Simulation summary

At the PET-MAD-S 1.6+D3(BJ) (machine-learned potential) level, InGaSTe (P-3m1, no. 164) (-1% equibiaxial strain in (0001)) (remark: without LO-TO splitting) shows a maximum zone-center phonon frequency (no LO-TO splitting) of 298 cm-1.

At the DFT-r2SCAN level, Cs<sub>2</sub>YAgBr<sub>6</sub> (Fm-3m, no. 225) (remark: without LO-TO splitting) shows a maximum zone-center phonon frequency (no LO-TO splitting) of 194 cm-1.

At the HSE06+D3(BJ) level, Al2Se2S (Cm) (remark: doubtful) shows a directional harmonic mean hole mass ⟨1/m<sub>h</sub>*⟩⁻¹ of 0.555 m₀.

At the DFT-r2SCAN level, zinc-blende beryllium selenide (F-43m, no. 216) (-0.5% equibiaxial strain in (001)) shows a cell volume per atom of 17.1 A^3/atom.

According to DFT-PBEsol, Ca<sub>3</sub>SiO (Imma, no. 74) (biaxially strained by +2% in the (001) plane, cell otherwise fixed) (remark: without LO-TO splitting) has a maximum zone-center phonon frequency (no LO-TO splitting) of 368 cm-1.

At the HSE06+D3 level, PdSe<sub>2</sub>Br<sub>6</sub> (P-1, no. 2) shows a minimum optical phonon frequency ω<sub>min</sub> at the Γ point (imaginary modes negative) of 31.51 cm-1.

At the DFT-PBEsol level, SrBaNBr (R-3m, no. 166) shows a K<sub>0</sub> of 46 GPa.

According to DFT-PBEsol, CdHg2Zn2Te5 (I-4m2) (remark: doubtful: the gap is so narrow that the bands may be inverted) has a directional harmonic mean hole mass ⟨1/m<sub>h</sub>*⟩⁻¹ of 0.062 m₀.

According to GFN1-xTB (tight binding), open-framework elemental silicon (Si24) (strained +3.38% in shear between [010] and [001]) (remark: without LO-TO splitting) has a maximum zone-center phonon frequency (no LO-TO splitting) of 476 cm-1. In experiments on unstrained Si (Fd-3m), the highest zone-centre phonon is 520 cm⁻¹ (Raman scattering).

At the PET-OMat-S (machine-learned potential) level, GaAlSTe<sub>2</sub> (Cc, no. 9) shows a Hill-averaged shear modulus G<sub>H</sub> of 15.60 GPa, a VRH Young's modulus of 37.64 GPa, a Γ-point frequency of the computational cell's topmost phonon branch of 447.2 cm-1, a Voigt-Reuss-Hill Poisson ratio ν<sub>VRH</sub> of 0.206, a longitudinal acoustic velocity (polycrystalline average) of 3.162 km s⁻¹ and a S-wave velocity of the polycrystalline material of 1.924 km s⁻¹.

According to SevenNet-l3i5 (machine-learned potential), AlGa<sub>3</sub>C<sub>2</sub>O<sub>2</sub> (Fmm2, no. 42) has a S-wave velocity of the polycrystalline material of 3.618 km s⁻¹ and a Debye characteristic temperature from elastic data of 521.3 K.

According to PET-OMAD-S (machine-learned potential), Ge5SSeTe3 (Cm) (-2% biaxial strain in the (001) plane) (remark: without LO-TO splitting) has a maximum zone-center phonon frequency (no LO-TO splitting) of 230 cm-1.

At the DFT-PBEsol level, LiMn2GaO4 (I-42m) (remark: not the ground state) shows an enthalpy of formation of -1.60 eV per atom.

According to DFT-PBEsol, AuAgZn2 (Fm-3m) (on the lattice of ScAgZn2) has a room-temperature resistivity of 9.8 μΩ·cm.

At the PET-OMAD-S (machine-learned potential) level, InGa<sub>2</sub>N<sub>3</sub> (Imm2, no. 44) (under 7.5 GPa) shows a cell volume per atom of 12.1 A^3/atom.

According to DFT-PBEsol, Hg2Zn3S2Te3 (R3m) (-1% biaxial strain in the (10-10) plane) has a cell volume per atom of 26.5 A^3/atom.

According to RPA@r2SCAN, bcc vanadium metal (R-3m before relaxation) has an E − E<sub>bcc</sub> of 0.40 meV atom⁻¹.

At the DFT-PBEsol level, Zn<sub>3</sub>GaAlSe<sub>6</sub> (R3m, no. 160) shows an elastic constant C<sub>44</sub> of 18.37 GPa, a Voigt-Reuss-Hill Poisson ratio ν<sub>VRH</sub> of 0.326, a longitudinal acoustic velocity (polycrystalline average) of 4.108 km s⁻¹, a S-wave velocity of the polycrystalline material of 2.086 km s⁻¹ and a Debye characteristic temperature from elastic data of 247.2 K.

At the DFT-r2SCAN level, YSc<sub>2</sub>GaN<sub>4</sub> (Pmm2, no. 25) (at the lattice parameters of YIn<sub>2</sub>GaN<sub>4</sub>) (remark: without LO-TO splitting) shows a maximum zone-center phonon frequency (no LO-TO splitting) of 609 cm-1.

According to OFR2, HfSiC<sub>2</sub> (P3m1, no. 156) (+1% axial strain along [0001] at fixed cross-section) has a calculated bandgap energy of 1.20 eV.

According to DFT-r2SCAN, NiAs-type scandium monotelluride (+3% [11-20] uniaxial strain) has a cell volume per atom of 26.0 A^3/atom.

At the r2SCAN+SOC level, MoTeSe (Cm, no. 8) shows a directional harmonic mean hole mass ⟨1/m<sub>h</sub>*⟩⁻¹ of 1.192 m₀.

At the DFT-r2SCAN level, SbCoF<sub>6</sub> (R-3, no. 148) shows an enthalpy of formation of -2.24 eV per atom.

At the DFT (LDA) level, Y2H2ClI3 (P3m1) shows a minimum optical phonon frequency ω<sub>min</sub> at the Γ point (imaginary modes negative) of 18.01 cm-1.

According to BEEF-vdW, In3Al2AsSb4 (R3m) (-1.5% biaxial strain in the (0001) plane, other dimensions held) has a minimum optical phonon frequency ω<sub>min</sub> at the Γ point (imaginary modes negative) of 24.67 cm-1.

According to DFT-r2SCAN, Zr2PdSi2 (P4/mbm) has a mass density of 6.763 g/cm3, an average nearest-neighbor distance of 2.540 Å, a lattice constant a of 6.465 Å, a lattice constant c of 4.053 Å and an average of the 4 shortest interatomic distances from the Pd site of 2.539 Å.

At the SevenNet-0 (machine-learned potential) level, Ba<sub>2</sub>ScFeO<sub>6</sub> (Fm-3m, no. 225) (remark: not the ground state) shows a minimum optical phonon frequency ω<sub>min</sub> at the Γ point (imaginary modes negative) of -141.6 cm-1.

At the DFT-r2SCAN level, In<sub>6</sub>GaSb<sub>2</sub>As<sub>5</sub> (R3m, no. 160) shows a mass density of 5.538 g/cm3, an average nearest-neighbor distance of 2.631 Å, a lattice constant a of 4.368 Å, a lattice constant c of 74.97 Å and an average of the 4 shortest interatomic distances from the Sb site of 2.743 Å.

According to HISS, Mn3Si (Pm-3m) (remark: doubtful) has a K<sub>0</sub> of 57 GPa.

According to DFT-PBEsol, RbCa3ZnPAs2 (Pmm2) has a minimum optical phonon frequency ω<sub>min</sub> at the Γ point (imaginary modes negative) of -59.12 cm-1.

At the MACE-MPA-0 (machine-learned potential) level, Ag<sub>2</sub>HgSiTeSe<sub>3</sub> (Pmn2<sub>1</sub>, no. 31) shows a cell volume per atom of 28.3 A^3/atom.

At the DFT (LDA) level, CdSbSe<sub>3</sub> (R-3, no. 148) shows a Hill-averaged shear modulus G<sub>H</sub> of 13.95 GPa, a VRH Young's modulus of 36.32 GPa, an elastic constant C<sub>11</sub> of 78.19 GPa, an elastic constant C<sub>12</sub> of 29.52 GPa and an elastic constant C<sub>13</sub> of 14.98 GPa.